Relaxed structures from a DFT study of these cases:
- interstitial O in Os2Al3 (I4/mmm)
- interstitial O next to a vacancy of Al in Os2Al3 (I4/mmm)
- off-center O on Al's site in Os2Al3 (I4/mmm)
- off-center O on Os's site in Os2Al3 (I4/mmm)
- O at a vacancy of Os near Os on Al's site in Os2Al3 (I4/mmm)

They can include metastable forms and reference structures, such as a clean host or a free molecule. Learned potentials proposed many of the starting structures, and made any amorphous part.

A periodic cell (Al146OOs98), relaxed in r2SCAN:
245
Lattice="0 0 -14.1799 10.8683 -10.8683 7.09 -10.8683 -10.8683 -7.09" pbc="T T T"
Al -10.828 -10.833 -21.226
Os -9.304 -12.421 -19.728
Os -9.307 -9.308 -19.744
Al -7.753 -13.98 -18.481
Al -7.753 -10.862 -18.481
Al -7.751 -7.75 -18.49
Al -6.202 -12.421 -16.958
Al -9.31 -9.314 -16.957
Al -6.2 -9.306 -16.958
Os -7.748 -13.979 -15.695
Os -4.652 -13.976 -15.695
Os -7.748 -10.862 -15.695
Os -4.652 -10.866 -15.695
Os -7.756 -7.757 -15.694
Os -4.651 -7.751 -15.694
Al -3.105 -15.527 -14.183
Al -9.264 -12.421 -14.211
Al -6.205 -12.421 -14.185
Al -3.101 -12.421 -14.182
Al -9.315 -9.331 -14.183
Al -6.199 -9.305 -14.187
Al -3.105 -9.315 -14.183
Al -6.206 -6.204 -14.186
Al -3.104 -6.188 -14.187
Al 0.04 -3.141 -14.137
Os -1.554 -17.083 -12.676
Os 1.553 -17.082 -12.671
Os -7.751 -13.977 -12.67
Os -4.66 -13.975 -12.668
Os -1.554 -13.976 -12.666
Os 1.551 -13.973 -12.668
Os -7.751 -10.864 -12.67
Os -4.66 -10.867 -12.668
Os -1.554 -10.866 -12.666
Os 1.551 -10.868 -12.668
Os -7.776 -7.783 -12.666
Os -4.658 -7.758 -12.672
Os -1.554 -7.759 -12.676
Os 1.553 -7.76 -12.671
Os -1.556 -4.662 -12.659
Os 1.561 -4.666 -12.654
Al 0 -18.628 -11.401
Al -6.2 -15.534 -11.403
Al -3.106 -15.531 -11.407
Al -0.001 -15.53 -11.407
Al 3.103 -15.528 -11.405
Al -9.153 -12.421 -11.388
Al -6.198 -12.421 -11.398
Al -3.105 -12.421 -11.405
Al -0.002 -12.421 -11.404
Al 3.102 -12.421 -11.404
Al -9.35 -9.358 -11.405
Al -6.2 -9.308 -11.403
Al -3.106 -9.311 -11.407
Al -0.001 -9.312 -11.407
Al 3.103 -9.314 -11.405
Al -6.229 -6.228 -11.405
Al -3.105 -6.212 -11.401
Al 0 -6.214 -11.401
Al 3.117 -6.224 -11.401
Al -0.001 -3.106 -11.381
Al -0.001 0.001 -11.381
Al -1.549 -20.185 -9.869
Al -1.555 -17.079 -9.865
Al 1.556 -17.076 -9.865
Al 4.669 -17.065 -9.872
Al -4.655 -13.975 -9.862
Al -1.553 -13.976 -9.867
Al 1.553 -13.974 -9.866
Al 4.657 -13.97 -9.87
Al -4.655 -10.866 -9.862
Al -1.553 -10.866 -9.867
Al 1.553 -10.868 -9.866
Al 4.657 -10.871 -9.87
Al -7.778 -7.78 -9.869
Al -4.659 -7.759 -9.864
Al -1.555 -7.762 -9.865
Al 1.556 -7.766 -9.865
Al 4.669 -7.777 -9.872
Al -1.549 -4.657 -9.869
Al 1.559 -4.66 -9.867
Al 4.668 -4.667 -9.868
Al -1.548 -1.553 -9.875
Al 1.548 -1.553 -9.867
Al -7.741 -13.987 -9.844
Al -7.741 -10.855 -9.844
Os 0.002 -21.725 -8.587
Os 0.002 -18.628 -8.607
Os -3.106 -15.53 -8.603
Os 0 -15.528 -8.603
Os 3.109 -15.523 -8.603
Os 6.226 -15.506 -8.628
Os -9.297 -12.421 -8.56
Os -6.204 -12.421 -8.593
Os -3.103 -12.421 -8.603
Os 0 -12.421 -8.605
Os 3.11 -12.421 -8.599
Os 6.23 -12.421 -8.608
Os -9.342 -9.347 -8.629
Os -6.208 -9.311 -8.598
Os -3.106 -9.312 -8.603
Os 0 -9.314 -8.603
Os 3.109 -9.318 -8.603
Os 6.226 -9.335 -8.628
Os -3.11 -6.207 -8.602
Os 0.002 -6.214 -8.607
Os 3.112 -6.216 -8.604
Os 6.217 -6.223 -8.605
Os 0.002 -3.117 -8.587
Al -1.552 -17.084 -7.092
Al 1.554 -17.084 -7.091
Al -4.653 -13.975 -7.086
Al -1.552 -13.975 -7.09
Al 1.55 -13.975 -7.091
Al 4.668 -13.977 -7.093
Al 7.708 -14.019 -7.061
Al -7.759 -10.856 -7.077
Al -4.653 -10.866 -7.086
Al -1.552 -10.867 -7.09
Al 1.55 -10.867 -7.091
Al 4.668 -10.865 -7.093
Al 7.708 -10.823 -7.061
Al -7.776 -7.775 -7.094
Al -4.657 -7.759 -7.088
Al -1.552 -7.758 -7.092
Al 1.554 -7.757 -7.091
Al 4.662 -7.77 -7.096
Al 7.764 -7.786 -7.097
Al -1.577 -4.652 -7.1
Al 4.67 -4.668 -7.097
Al 1.553 -4.642 -7.093
Os -0.006 -18.66 -5.584
Os -3.103 -15.532 -5.576
Os 0 -15.537 -5.579
Os 3.101 -15.534 -5.58
Os 6.198 -15.535 -5.564
Os -6.21 -12.421 -5.577
Os -3.102 -12.421 -5.574
Os 0 -12.421 -5.575
Os 3.103 -12.421 -5.583
Os 6.199 -12.421 -5.563
Os -6.208 -9.309 -5.577
Os -3.103 -9.31 -5.576
Os 0 -9.305 -5.579
Os 3.101 -9.307 -5.58
Os 6.198 -9.307 -5.564
Os 9.313 -9.311 -5.569
Os -3.105 -6.205 -5.579
Os -0.006 -6.181 -5.584
Os 3.092 -6.19 -5.576
Os 6.21 -6.215 -5.582
Os -0.053 -3.064 -5.648
Os 9.309 -12.421 -5.54
Al -1.551 -17.089 -4.319
Al 1.547 -17.092 -4.318
Al -4.656 -13.976 -4.314
Al -1.55 -13.978 -4.314
Al 1.553 -13.977 -4.316
Al 4.644 -13.978 -4.312
Al 7.757 -13.976 -4.292
Al -4.656 -10.866 -4.314
Al -1.55 -10.863 -4.314
Al 1.553 -10.864 -4.316
Al 4.644 -10.864 -4.312
Al 7.757 -10.865 -4.292
Al -4.656 -7.756 -4.314
Al -1.551 -7.753 -4.319
Al 7.763 -7.761 -4.311
Al 1.547 -7.749 -4.318
Al 4.639 -7.745 -4.315
Al -1.567 -4.634 -4.333
Al 1.518 -4.615 -4.315
O -0.146 -1.553 -4.136
Al -0.011 -18.648 -2.784
Al -3.102 -15.534 -2.778
Al -0.001 -15.535 -2.778
Al 3.097 -15.538 -2.777
Al 6.188 -15.544 -2.781
Al -3.101 -12.421 -2.779
Al 0 -12.421 -2.779
Al 3.102 -12.421 -2.776
Al 6.192 -12.421 -2.786
Al -3.102 -9.308 -2.778
Al -0.001 -9.307 -2.778
Al 3.097 -9.304 -2.777
Al 6.188 -9.298 -2.781
Al -3.101 -6.199 -2.785
Al -0.011 -6.193 -2.784
Al 3.09 -6.194 -2.779
Al 6.21 -6.215 -2.774
Al -0.085 -2.979 -2.74
Al -0.085 -0.126 -2.74
Os -1.552 -17.095 -1.513
Os 1.544 -17.094 -1.516
Os 4.647 -17.088 -1.509
Os -1.551 -13.979 -1.516
Os 1.551 -13.978 -1.517
Os 4.649 -13.981 -1.513
Os 7.741 -13.984 -1.532
Os -1.551 -10.863 -1.516
Os 1.551 -10.864 -1.517
Os 4.649 -10.861 -1.513
Os 7.741 -10.858 -1.532
Os 4.647 -7.754 -1.509
Os 7.758 -7.766 -1.512
Os -1.552 -7.746 -1.513
Os 1.544 -7.748 -1.516
Os 4.66 -4.662 -1.508
Os -1.556 -4.606 -1.536
Os 1.527 -4.627 -1.539
Al -0.004 -18.656 -0.007
Al 0 -15.527 -0.002
Al 3.098 -15.531 -0.002
Al 6.229 -15.499 0.016
Al -0.002 -12.421 -0.002
Al 3.1 -12.421 -0.003
Al 6.178 -12.421 -0.015
Al 9.257 -12.421 -0.037
Al 0 -9.314 -0.002
Al 3.098 -9.31 -0.002
Al 6.229 -9.343 0.016
Al 9.291 -9.321 -0.01
Al -0.004 -6.186 -0.007
Al 3.092 -6.198 -0.004
Al 6.211 -6.215 0.002
Al 3.109 -3.118 0.013
Os 10.815 -10.909 1.442
Os 4.667 -17.066 1.511
Os 4.648 -13.973 1.51
Os 7.784 -13.913 1.51
Os 4.648 -10.869 1.51
Os 7.784 -10.929 1.51
Os 4.667 -7.775 1.511
Os 7.763 -7.768 1.511
Os 4.661 -4.664 1.513
Al 6.237 -15.491 2.776
Al 6.194 -12.421 2.764
Al 6.237 -9.351 2.776
Al 9.301 -9.34 2.757
Al 6.212 -6.217 2.776
Al 7.828 -13.877 4.271
Al 7.828 -10.964 4.271
Al 7.767 -7.774 4.305
Os 9.312 -9.368 5.554
Os 9.297 -12.421 5.826

A periodic cell (Al147OOs97), relaxed in r2SCAN:
245
Lattice="0 0 -14.1799 10.8683 -10.8683 7.09 -10.8683 -10.8683 -7.09" pbc="T T T"
Al -10.833 -10.833 -21.236
Os -9.301 -9.301 -19.745
Al -7.76 -13.971 -18.492
Al -7.76 -10.87 -18.492
Al -10.848 -10.848 -18.483
Al -7.746 -7.746 -18.488
Al -9.308 -12.421 -16.968
Al -6.207 -12.421 -16.956
Al -9.3 -9.3 -16.96
Al -6.207 -9.313 -16.956
Al -6.196 -6.196 -16.955
Os -4.657 -17.078 -15.693
Os -7.76 -13.974 -15.696
Os -4.659 -13.973 -15.693
Os -10.865 -10.865 -15.726
Os -7.76 -10.868 -15.696
Os -4.659 -10.869 -15.693
Os -7.754 -7.754 -15.689
Os -4.657 -7.764 -15.693
Os -4.643 -4.643 -15.702
Al -3.109 -15.523 -14.179
Al -9.308 -12.421 -14.197
Al -6.214 -12.421 -14.175
Al -3.107 -12.421 -14.18
Al -9.304 -9.304 -14.188
Al -6.214 -9.32 -14.175
Al -3.109 -9.318 -14.179
Al -6.206 -6.206 -14.183
Al -3.133 -6.217 -14.172
Al -3.14 -3.14 -14.146
Al 0.035 -3.14 -14.146
Os -1.553 -17.079 -12.671
Os 1.558 -17.075 -12.664
Os -4.66 -13.972 -12.665
Os -1.553 -13.972 -12.668
Os 1.555 -13.972 -12.665
Os -10.854 -10.854 -12.728
Os -7.777 -10.873 -12.656
Os -4.66 -10.869 -12.665
Os -1.553 -10.87 -12.668
Os 1.555 -10.869 -12.665
Os -7.773 -7.773 -12.661
Os -4.663 -7.766 -12.664
Os -1.553 -7.762 -12.671
Os 1.558 -7.766 -12.664
Os -4.673 -4.673 -12.655
Os 1.567 -4.673 -12.655
Os -1.553 -4.649 -12.677
Os 1.544 -1.553 -12.677
Os -1.553 -1.553 -12.646
Al -3.103 -18.629 -11.402
Al -0.002 -18.629 -11.402
Al -3.105 -15.525 -11.405
Al 0 -15.525 -11.405
Al 3.112 -15.521 -11.401
Al -6.212 -12.421 -11.402
Al -3.105 -12.421 -11.404
Al 0 -12.421 -11.404
Al 3.107 -12.421 -11.402
Al -9.348 -9.348 -11.373
Al -6.217 -9.32 -11.401
Al -3.105 -9.316 -11.405
Al 0 -9.316 -11.405
Al 3.112 -9.32 -11.401
Al -6.228 -6.228 -11.398
Al -3.103 -6.213 -11.402
Al -0.002 -6.213 -11.402
Al 3.122 -6.228 -11.398
Al -3.125 -3.125 -11.393
Al 0.02 -3.125 -11.393
Al -1.553 -20.177 -9.878
Al -1.553 -17.076 -9.866
Al 1.555 -17.076 -9.866
Al -7.764 -13.968 -9.865
Al -4.657 -13.973 -9.867
Al -1.553 -13.974 -9.866
Al 1.552 -13.973 -9.867
Al 4.659 -13.968 -9.865
Al -7.764 -10.874 -9.865
Al -4.657 -10.868 -9.867
Al -1.553 -10.868 -9.866
Al 1.552 -10.868 -9.867
Al 4.659 -10.874 -9.865
Al -7.777 -7.777 -9.865
Al -4.66 -7.766 -9.866
Al -1.553 -7.766 -9.866
Al 1.555 -7.766 -9.866
Al 4.672 -7.777 -9.865
Al -4.674 -4.674 -9.87
Al -1.553 -4.665 -9.878
Al 1.569 -4.674 -9.87
Al 4.661 -4.66 -9.866
Al -1.553 -1.553 -9.9
Os -3.106 -18.628 -8.606
Os 0.001 -18.628 -8.606
Os -6.209 -15.525 -8.603
Os -3.105 -15.527 -8.603
Os 0 -15.527 -8.603
Os 3.104 -15.525 -8.603
Os -9.296 -12.421 -8.559
Os -6.201 -12.421 -8.6
Os -3.103 -12.421 -8.603
Os -0.002 -12.421 -8.603
Os 3.096 -12.421 -8.6
Os 6.191 -12.421 -8.559
Os -9.331 -9.331 -8.612
Os -6.209 -9.317 -8.603
Os -3.105 -9.315 -8.603
Os 0 -9.315 -8.603
Os 3.104 -9.317 -8.603
Os 6.225 -9.331 -8.612
Os -6.22 -6.22 -8.599
Os -3.106 -6.213 -8.606
Os 0.001 -6.213 -8.606
Os 3.114 -6.22 -8.599
Os -3.108 -3.108 -8.636
Os 0.003 -3.108 -8.636
Al -1.553 -1.553 -7.184
Al -1.553 -20.176 -7.107
Al -1.553 -17.083 -7.085
Al 1.548 -17.082 -7.085
Al -4.655 -13.977 -7.089
Al -1.553 -13.975 -7.09
Al 1.55 -13.977 -7.089
Al 4.651 -14.001 -7.082
Al -4.655 -10.865 -7.089
Al -1.553 -10.867 -7.09
Al 1.55 -10.865 -7.089
Al -7.756 -10.841 -7.082
Al 4.651 -10.841 -7.082
Al 7.728 -10.833 -7.056
Al -7.768 -7.768 -7.093
Al -4.653 -7.76 -7.085
Al -1.553 -7.759 -7.085
Al 1.548 -7.76 -7.085
Al 4.662 -7.768 -7.093
Al 7.736 -7.756 -7.082
Al -4.669 -4.669 -7.099
Al -1.553 -4.665 -7.107
Al 1.564 -4.669 -7.099
Al 4.655 -4.653 -7.085
Os -0.004 -18.646 -5.566
Os -3.104 -15.529 -5.576
Os -0.001 -15.529 -5.576
Os 3.102 -15.531 -5.574
Os -6.211 -12.421 -5.581
Os -3.104 -12.421 -5.578
Os -0.001 -12.421 -5.578
Os 3.106 -12.421 -5.581
Os 6.219 -12.421 -5.587
Os -6.207 -9.31 -5.574
Os -3.104 -9.313 -5.576
Os -0.001 -9.313 -5.576
Os 3.102 -9.31 -5.574
Os 6.196 -9.301 -5.565
Os 9.316 -9.325 -5.587
Os -6.2 -6.2 -5.571
Os -3.101 -6.196 -5.566
Os -0.004 -6.196 -5.566
Os 3.095 -6.2 -5.571
Os 6.205 -6.207 -5.574
Os -3.12 -3.12 -5.638
Os 0.014 -3.12 -5.638
Os 3.091 -3.101 -5.566
Al -1.553 -1.553 -4.602
Al -1.553 -17.08 -4.312
Al 1.548 -17.085 -4.312
Al -4.657 -13.973 -4.315
Al -1.553 -13.974 -4.314
Al 1.552 -13.973 -4.315
Al 4.655 -13.971 -4.312
Al -4.657 -10.869 -4.315
Al -1.553 -10.868 -4.314
Al 1.552 -10.869 -4.315
Al 4.655 -10.87 -4.312
Al 7.743 -10.848 -4.304
Al -4.653 -7.757 -4.312
Al -1.553 -7.762 -4.312
Al 1.548 -7.757 -4.312
Al 4.641 -7.746 -4.308
Al 4.651 -4.653 -4.312
Al -4.625 -4.625 -4.283
Al -1.553 -4.617 -4.303
Al 1.52 -4.625 -4.283
Al 1.512 -1.553 -4.303
Al -3.1 -18.633 -2.775
Al -0.005 -18.633 -2.775
Al -3.105 -15.525 -2.777
Al 0 -15.525 -2.777
Al 3.102 -15.528 -2.776
Al -3.105 -12.421 -2.776
Al 0 -12.421 -2.776
Al 3.102 -12.421 -2.776
Al 6.203 -12.421 -2.788
Al -3.105 -9.316 -2.777
Al 0 -9.316 -2.777
Al 3.102 -9.313 -2.776
Al 6.194 -9.3 -2.78
Al -3.1 -6.209 -2.775
Al -0.005 -6.209 -2.775
Al 3.091 -6.196 -2.775
Al 6.208 -6.207 -2.776
O -1.553 -1.553 -2.817
Al -2.988 -2.988 -2.668
Al -0.117 -2.988 -2.668
Al -0.117 -0.117 -2.668
Os -1.553 -20.165 -1.469
Os -1.553 -17.07 -1.51
Os 1.551 -17.078 -1.513
Os -1.553 -13.971 -1.513
Os 1.554 -13.973 -1.513
Os 4.655 -13.974 -1.516
Os -1.553 -10.871 -1.513
Os 1.554 -10.869 -1.513
Os 4.655 -10.868 -1.516
Os 7.76 -10.865 -1.546
Os -1.553 -7.772 -1.51
Os 1.551 -7.764 -1.513
Os 4.649 -7.754 -1.509
Os -1.553 -4.677 -1.469
Os 1.538 -4.643 -1.522
Al 0.027 -18.624 0.008
Al 0.004 -15.523 0.001
Al 3.109 -15.522 0.005
Al 0.002 -12.421 0
Al 3.109 -12.421 0.005
Al 6.203 -12.421 -0.017
Al 0.004 -9.318 0.001
Al 3.109 -9.32 0.005
Al 6.199 -9.304 -0.009
Al 0.027 -6.217 0.008
Al 3.101 -6.206 -0.003
Al 6.215 -6.214 0.005
Al 3.112 -3.133 0.008
Os 4.672 -13.969 1.524
Os 4.672 -10.873 1.524
Os 7.749 -10.854 1.452
Os 4.668 -7.773 1.519
Os 7.768 -7.777 1.524
Os 4.661 -4.663 1.516
Al 6.251 -12.421 2.787
Al 9.316 -9.356 2.787
Al 6.243 -9.348 2.807
Al 6.215 -6.217 2.778
Al 7.88 -10.986 4.422

A periodic cell (Al146OOs98, net moment 1.4 μB), relaxed in r2SCAN:
245
Lattice="0 0 -14.1799 10.8683 -10.8683 7.09 -10.8683 -10.8683 -7.09" pbc="T T T"
Al -7.866 -10.984 -18.584
Al -6.247 -12.426 -16.965
Al -9.311 -9.347 -16.965
Al -6.241 -9.346 -16.984
Al -6.212 -6.213 -16.954
Os -4.67 -13.971 -15.704
Os -4.669 -10.872 -15.704
Os -7.764 -7.774 -15.701
Os -4.665 -7.772 -15.701
Os -4.662 -4.664 -15.69
Os -7.746 -10.853 -15.635
Al -0.014 -18.603 -14.185
Al -3.106 -15.524 -14.183
Al -6.199 -12.419 -14.166
Al -3.108 -12.424 -14.186
Al -6.195 -9.304 -14.174
Al -3.109 -9.317 -14.185
Al -0.005 -9.314 -14.18
Al -6.213 -6.217 -14.185
Al -3.095 -6.206 -14.178
Al -0.027 -6.214 -14.188
Al -3.111 -3.11 -14.185
Os 1.53 -20.178 -12.703
Os -1.556 -17.085 -12.662
Os 1.557 -17.078 -12.663
Os -4.653 -13.974 -12.665
Os -1.555 -13.977 -12.666
Os 1.553 -13.975 -12.664
Os -4.653 -10.868 -12.666
Os -1.553 -10.868 -12.67
Os 1.552 -10.87 -12.67
Os -7.757 -7.756 -12.668
Os -4.647 -7.754 -12.67
Os -1.552 -7.76 -12.666
Os 1.552 -7.771 -12.669
Os -4.658 -4.658 -12.674
Os 1.551 -4.678 -12.707
Os -1.537 -4.627 -12.657
Os -7.758 -10.864 -12.639
Al 0.116 -3.003 -11.494
Al 2.982 -2.982 -11.52
Al 0.137 -0.137 -11.496
Al 0.003 -18.622 -11.391
Al 3.107 -18.62 -11.396
Al -3.104 -15.528 -11.401
Al 0 -15.527 -11.404
Al 3.107 -15.527 -11.404
Al -6.203 -12.421 -11.4
Al -3.102 -12.42 -11.403
Al -0.001 -12.421 -11.405
Al 3.105 -12.42 -11.404
Al -6.193 -9.302 -11.405
Al -3.103 -9.315 -11.402
Al 0 -9.317 -11.403
Al 3.106 -9.317 -11.403
Al -6.202 -6.202 -11.41
Al -3.091 -6.194 -11.405
Al 0.003 -6.209 -11.404
Al 3.1 -6.21 -11.405
O 1.56 -1.56 -11.344
Al -1.55 -17.079 -9.862
Al 1.556 -17.076 -9.863
Al -4.66 -13.968 -9.866
Al -1.552 -13.972 -9.865
Al 1.552 -13.973 -9.867
Al 4.658 -13.975 -9.867
Al -7.744 -10.851 -9.888
Al -4.662 -10.871 -9.864
Al -1.552 -10.869 -9.864
Al 1.552 -10.868 -9.865
Al 4.659 -10.868 -9.866
Al -4.648 -7.751 -9.869
Al -1.548 -7.758 -9.869
Al 1.553 -7.764 -9.868
Al 4.655 -7.756 -9.869
Al -4.655 -4.657 -9.865
Al -1.522 -4.627 -9.894
Al 1.557 -4.622 -9.875
Al 4.627 -4.627 -9.899
Al -1.521 -1.557 -9.875
Al 1.561 -1.561 -9.567
Os 0.004 -18.645 -8.615
Os -3.105 -15.527 -8.604
Os 0.001 -15.526 -8.602
Os 3.106 -15.525 -8.602
Os -6.235 -12.422 -8.596
Os -3.111 -12.42 -8.599
Os 0.001 -12.42 -8.599
Os 3.108 -12.421 -8.606
Os 6.215 -12.423 -8.61
Os -6.213 -9.306 -8.61
Os -3.106 -9.312 -8.607
Os 0.001 -9.315 -8.601
Os 3.111 -9.313 -8.605
Os 6.218 -9.309 -8.608
Os -6.205 -6.206 -8.6
Os -3.097 -6.203 -8.612
Os 0.004 -6.199 -8.614
Os 3.103 -6.199 -8.614
Os 6.206 -6.206 -8.609
Os -3.095 -3.105 -8.611
Os -0.016 -3.122 -8.545
Os 3.126 -3.126 -8.538
Al 1.552 -20.175 -7.074
Al -1.549 -17.081 -7.094
Al 1.552 -17.082 -7.095
Al -4.651 -13.996 -7.097
Al -1.552 -13.978 -7.09
Al 1.554 -13.972 -7.09
Al 4.657 -13.967 -7.091
Al -7.779 -10.858 -7.107
Al -1.554 -10.864 -7.09
Al 1.558 -10.867 -7.089
Al 4.657 -10.869 -7.09
Al 7.735 -10.854 -7.095
Al -4.654 -10.841 -7.098
Al -7.758 -7.757 -7.095
Al -4.663 -7.773 -7.088
Al -1.551 -7.759 -7.095
Al 1.555 -7.76 -7.096
Al 4.655 -7.762 -7.093
Al 7.778 -7.778 -7.084
Al -4.652 -4.655 -7.095
Al -1.565 -4.674 -7.084
Al 1.55 -4.669 -7.076
Al 4.676 -4.676 -7.084
Al 1.555 -1.555 -6.997
Os -0.001 -18.629 -5.572
Os -3.105 -15.525 -5.577
Os 0 -15.526 -5.579
Os 3.106 -15.524 -5.581
Os -6.19 -12.419 -5.618
Os -3.097 -12.42 -5.58
Os 0.002 -12.42 -5.58
Os 3.107 -12.422 -5.574
Os 6.21 -12.425 -5.573
Os 9.31 -12.398 -5.613
Os -6.241 -9.331 -5.567
Os -3.108 -9.316 -5.576
Os 0 -9.315 -5.58
Os 3.109 -9.313 -5.577
Os 6.216 -9.313 -5.572
Os 9.332 -9.332 -5.561
Os -6.21 -6.21 -5.584
Os -3.114 -6.221 -5.58
Os 0 -6.215 -5.576
Os 3.106 -6.215 -5.575
Os 6.22 -6.22 -5.581
Os -3.112 -3.111 -5.578
Os 3.117 -3.117 -5.555
Os -0.004 -3.11 -5.549
Os 0.001 -0.001 -5.54
Al 1.561 -20.166 -4.304
Al -1.558 -17.074 -4.316
Al 1.555 -17.072 -4.318
Al -4.658 -13.968 -4.315
Al -1.551 -13.974 -4.313
Al 1.552 -13.974 -4.314
Al 4.659 -13.975 -4.314
Al 7.752 -13.976 -4.306
Al -4.659 -10.872 -4.314
Al -1.551 -10.868 -4.313
Al 1.552 -10.868 -4.315
Al 4.659 -10.868 -4.314
Al 7.754 -10.871 -4.301
Al -4.675 -7.777 -4.315
Al -1.554 -7.765 -4.312
Al 1.552 -7.766 -4.313
Al 4.66 -7.764 -4.311
Al 7.768 -7.768 -4.299
Al -4.666 -4.666 -4.32
Al -1.567 -4.675 -4.315
Al 1.553 -4.665 -4.31
Al 4.679 -4.679 -4.315
Al 1.569 -1.569 -4.294
Al -0.005 -18.623 -2.786
Al 3.121 -18.612 -2.79
Al -3.112 -15.524 -2.779
Al 0 -15.528 -2.776
Al 3.107 -15.526 -2.777
Al -3.105 -12.421 -2.778
Al 0 -12.421 -2.775
Al 3.105 -12.42 -2.777
Al 6.208 -12.424 -2.773
Al -3.11 -9.32 -2.779
Al 0.001 -9.316 -2.774
Al 3.104 -9.316 -2.775
Al 6.211 -9.318 -2.772
Al 9.347 -9.347 -2.811
Al -3.118 -6.22 -2.779
Al 0.002 -6.207 -2.774
Al 3.1 -6.208 -2.776
Al 6.223 -6.223 -2.774
Al -0.017 -3.124 -2.798
Al 3.14 -3.14 -2.801
Os 1.554 -20.179 -1.531
Os -1.559 -17.086 -1.518
Os 1.555 -17.083 -1.52
Os -1.555 -13.979 -1.515
Os 1.553 -13.976 -1.516
Os 4.657 -13.974 -1.512
Os -1.553 -10.87 -1.511
Os 1.552 -10.869 -1.509
Os 4.658 -10.869 -1.512
Os 7.777 -10.872 -1.525
Os 10.856 -10.856 -1.456
Os -1.556 -7.762 -1.517
Os 1.552 -7.758 -1.509
Os 4.659 -7.764 -1.514
Os 7.772 -7.772 -1.517
Os -1.563 -4.656 -1.52
Os 4.671 -4.671 -1.519
Os 1.554 -4.634 -1.506
Os 1.548 -1.548 -1.525
Al 0 -15.525 0
Al 3.099 -15.525 -0.001
Al -0.001 -12.427 0.001
Al 3.104 -12.422 0
Al 6.213 -12.421 -0.005
Al 9.307 -12.42 0.016
Al 3.109 -9.317 0
Al 6.212 -9.319 -0.004
Al 9.307 -9.307 0.006
Al 3.128 -6.217 -0.007
Al 6.206 -6.206 0.006
Al -0.01 -3.09 -0.017
Al 3.131 -3.131 -0.026
Os 0.044 -0.044 0.025
Os 4.656 -13.975 1.509
Os 4.658 -10.868 1.511
Os 7.76 -10.867 1.518
Os 4.657 -7.763 1.513
Os 7.756 -7.756 1.51
Os 4.643 -4.643 1.523
Al 6.204 -12.423 2.772
Al 9.298 -12.429 2.785
Al 6.206 -9.31 2.774
Al 9.303 -9.303 2.773
Al 6.199 -6.199 2.777
Al 7.744 -13.989 4.3
Al 7.755 -10.863 4.304
Al 10.864 -10.864 4.279
Al 7.756 -7.756 4.311
Os 9.31 -12.422 5.559
Os 9.35 -9.35 5.605
